## InN, Pd-for-In substitution (PdIn)
r2SCAN results
nearest-neighbor Pd-N distance (charge state +3): 1.81 Å
displacement of Pd from the lattice site in charge state +3: 0.53 Å
nearest-neighbor Pd-N distance (charge state +1): 2.06 Å
displacement of Pd from the lattice site in charge state +1: 0.02 Å
nearest-neighbor Pd-N distance (charge state 0): 2.12 Å
displacement of Pd from the lattice site in charge state 0: 0.02 Å

## Si₃N₄ (No. 176), (112̄1) surface plane, β-Si3N4-type structure, 13.8 Å slab, relaxed in the 1×1 cell, a corrugated cut whose sides interlock by 0.52 Å, with Si outermost on both sides
r2SCAN results
remark: a lower structure may be missing; may depend on the slab's thickness; may be a surface state
energy to raise an electron from the highest filled state to the vacuum level: 5.82 eV

## PtAl₂ (No. 225), Cd diffusing by the vacancy mechanism, at an Al lattice site with a paired Al vacancy, rich limits bounded by the pure elements or by spontaneously forming vacancies, no competing compounds included
r2SCAN results
remark: this method missed its lab check; diffusion in real samples may be far faster
E_a for diffusion, equilibrium c_v, Pt-rich: 1.85 eV
E_a for diffusion, equilibrium c_v, Al-rich: 3.30 eV

## reaction Hf(CH3NCH2)(N(CH3)2)3* → Hf(N(CH3)2)3* + CH3NCH2* on Si-terminated HfSi(210) (axes b < c < a)
RPBE//rev-vdW-DF2 results
remark: this method puts whole depositions too far uphill
reaction energy with each species adsorbed separately: -0.34 eV